PbSi$_{7}$C$_{8}$ (P3m1), at 10 GPa by PET-OMat-S (machine-learned potential) → V/N 10.8 Å³/atom